{"compound": "clean RuAl(110) surface", "system": "ordered monolayer of the carboxylic acid C7H5F9O2 (R-COOH → RCOO* + ½ H2, R = 1H,1H,2H,2H-perfluorohexyl)", "method": "optB88-vdW on rev-vdW-DF2 geometries", "remark": "this kind of calculation missed its lab check; r2SCAN+rVV10's magnetism here may be an artefact", "surface coverage that minimizes the energy per molecule (out of 2.28, 2.66 and 3.19) [molecules/nm²]": 3.19}
{"compound": "Rh(111) (clean surface)", "system": "ordered monolayer of the sulfonic acid C8H18O3S (R-SO3H → RSO3* + ½ H2, R = octyl)", "method": "BEEF-vdW on rev-vdW-DF2 geometries", "remark": "this kind of calculation missed its lab check", "surface coverage that minimizes the energy per molecule (out of 3.22, 4.02 and 4.6) [molecules/nm²]": 3.22}
{"compound": "clean GaN(10-10) surface", "system": "ordered monolayer of the phosphonic acid C11H25O3P (R-PO(OH)2 → RPO3H* + H*, R = undecyl, H* on a surface anion)", "method": "optB88-vdW on rev-vdW-DF2 geometries", "remark": "this kind of calculation missed its lab check; at one density or more, protons moved, so the layer isn't quite the equation's product", "surface coverage that minimizes the energy per molecule (out of 2.43, 3.04 and 4.06) [molecules/nm²]": 3.04}
{"compound": "bare anatase TiO2(101)", "system": "ordered monolayer of the phosphonic acid C6H6F9O3P (R-PO(OH)2 → RPO3H* + H*, R = 1H,1H,2H,2H-perfluorohexyl, H* on a surface anion)", "method": "rev-vdW-DF2", "remark": "this kind of calculation missed its lab check", "surface coverage that minimizes the energy per molecule (out of 2.07, 2.58 and 3.45) [molecules/nm²]": 2.58}
{"compound": "Ir(111) (clean surface)", "system": "ordered monolayer of the thiol C11H24OS (R-SH → RS* + ½ H2, R = 11-hydroxyundecyl)", "method": "r²SCAN+rVV10 on rev-vdW-DF2 geometries", "remark": "this kind of calculation missed its lab check", "surface coverage that minimizes the energy per molecule (out of 3.93, 4.49 and 5.24) [molecules/nm²]": 3.93}
{"compound": "Co(0001) (clean surface)", "system": "ordered monolayer of the phosphonic acid C18H39O3P (R-PO(OH)2 → RPO3H* + ½ H2, R = octadecyl)", "method": "rev-vdW-DF2", "remark": "this kind of calculation missed its lab check", "surface coverage that minimizes the energy per molecule (out of 3.17, 3.81 and 4.76) [molecules/nm²]": 4.76}
{"compound": "bare Al(111)", "system": "ordered monolayer of the phosphonic acid C6H7O3P (R-PO(OH)2 → RPO3H* + ½ H2, R = phenyl)", "method": "BEEF-vdW on rev-vdW-DF2 geometries", "remark": "this kind of calculation missed its lab check", "surface coverage that minimizes the energy per molecule (out of 3.63, 4.15 and 4.84) [molecules/nm²]": 3.63}
{"compound": "clean hexagonal La2O3(0001)", "system": "ordered monolayer of the carboxylic acid C19H38O2 (R-COOH → RCOO* + H*, R = octadecyl, H* on a surface anion)", "method": "BEEF-vdW on rev-vdW-DF2 geometries", "remark": "this kind of calculation missed its lab check; at one density or more, includes a rearrangement of the surface", "surface coverage that minimizes the energy per molecule (out of 2.99, 3.74 and 4.99) [molecules/nm²]": 2.99}
{"compound": "bare Mo(110)", "system": "ordered monolayer of the phosphonic acid C7H9O3P (R-PO(OH)2 → RPO3H* + ½ H2, R = benzyl)", "method": "r²SCAN+rVV10 on rev-vdW-DF2 geometries", "remark": "this kind of calculation missed its lab check", "surface coverage that minimizes the energy per molecule (out of 3.58, 4.09 and 4.77) [molecules/nm²]": 4.09}
{"compound": "bare ZrN(100)", "system": "ordered monolayer of the phosphonic acid C8H19O3P (R-PO(OH)2 → RPO3H* + ½ H2, R = octyl)", "method": "BEEF-vdW on rev-vdW-DF2 geometries", "remark": "this kind of calculation missed its lab check", "surface coverage that minimizes the energy per molecule (out of 3.18, 3.82 and 4.77) [molecules/nm²]": 3.18}
{"compound": "bare wurtzite ZnO(10-10)", "system": "ordered monolayer of the phosphonic acid C11H23O3P (R-PO(OH)2 → RPO3H* + H*, R = undec-10-enyl, H* on a surface anion)", "method": "BEEF-vdW on rev-vdW-DF2 geometries", "remark": "this kind of calculation missed its lab check; at one density or more, a proton has passed between the heads, so the equation gives their average form; at one density or more, protons moved, so the layer isn't quite the equation's product", "surface coverage that minimizes the energy per molecule (out of 2.39, 2.98 and 3.98) [molecules/nm²]": 2.98}
{"compound": "Ta(110) (clean surface)", "system": "ordered monolayer of the thiol C12H23F3S (R-SH → RS* + ½ H2, R = 12,12,12-trifluorododecyl)", "method": "r²SCAN+rVV10 on rev-vdW-DF2 geometries", "remark": "this kind of calculation missed its lab check", "surface coverage that minimizes the energy per molecule (out of 3.26, 3.72 and 4.35) [molecules/nm²]": 3.26}